Simulation summary

Task: estimate the HSE06 (partly with r2SCAN force constants) + T-matrix and Boltzmann transport result for Ba on Zn's site in wurtzite ZnO in P63mc (neutral, 1e20 defects/cm³, 300 K, relaxation-time approximation) (remark: the same calculation in r2SCAN missed its lab check; may not be converged in the phonon mesh).
Answer: phonon frequency (below which 50% of the heat is carried) 2.6 THz and phonon mean free path (below which 50% of the heat is carried) 44 nm

Task: estimate the r2SCAN + T-matrix and Boltzmann transport result for interstitial H in zinc-blende GaSb in F-43m (charge -1, no free-carrier scattering, 1e20 defects/cm³, 300 K, relaxation-time approximation) (remark: this method missed its lab check on dopants that give free carriers; the defect's scattering is probably a little low).
Answer: phonon frequency (below which 50% of the heat is carried) 0.98 THz and phonon mean free path (below which 50% of the heat is carried) 440 nm